Computed values

DFT-HSE06 gives the O–Si complex (O$_{\mathrm{i}}$–Si$_{\mathrm{C}}$) in 4H-SiC (space group P6$_3$mc) (4H polytype, charge +1, spin 1/2, on the quasi-cubic site of C, about C1 symmetry, nucleus: Si with 1 O at 1.63 Å and 3 Si at 2.12 to 2.28 Å, part of the defect and with the most spin) (remark: this charge is never the stable one; the isotropic part lacks core polarization) a principal ²⁹Si hyperfine value (smallest in size) of -3.54 MHz, a principal ²⁹Si hyperfine value (middle in size) of -6.37 MHz and a principal ²⁹Si hyperfine value (largest in size) of -168 MHz.